DFT results

Sc3Ag3Te2Se4 (C2/m) | HSEsol | computed smallest direct gap 1.751 eV